B1 Cd1 Cl2 Cs1 O3 Zn1 (R3, no. 146) by DD-r2SCANH => calculated E_g (direct) 7.617 eV
Cu1 Mn1 Pt6 (I4/mmm, no. 139) by DFT (PBEsol) => ΔH_f -0.20 eV per atom
Cu2SiS4 (I-42m) by MACE-MPA-0 (machine-learned potential) (remark: doubtful: it relaxed to a cell whose proportions differ from the given one's by over 8%) => wavenumber of the lowest-lying optical phonon at the Brillouin zone centre (negative if imaginary) 93.68 cm^-1
Cd3 Hg1 S1 Te3 (R3m, no. 160) by HSE06 hybrid DFT => calculated electronic band gap 0.00 eV
Ge1 Sb2 Te4 (I-4m2, no. 119) by DFT (PBEsol) => V/N 30.7 Å^3/atom
Mg8 Se1 Te7 (R3m, no. 160) by HSE06 hybrid DFT => calculated electronic band gap 2.88 eV
Ge2 La1 Pt2 Zr1 (P-3m1, no. 164), same cell size and shape as LaZrNi2Ge2 by DFT (PBEsol) => density of electronic states g(E) within roughly 0.2 eV on either side of the Fermi level 0.460 states/eV per atom
Fe6 Ga1 Ge2 (P-62m, no. 189) by DFT (PBEsol) => single-crystal elastic constant C13 148.8 GPa, single-crystal elastic constant C33 170.5 GPa, single-crystal elastic constant C44 40.39 GPa, maximum spin magnetic moment on a single atom 2.208 Bohr magnetons, Hill-averaged Poisson ratio 0.389, longitudinal sound velocity v_l (polycrystalline) 5.113 km/s